## NiIrAsSe3 (Pc), (001) facet
r2SCAN meta-GGA results
remark: may be polar
E_surf: 0.80 J m-2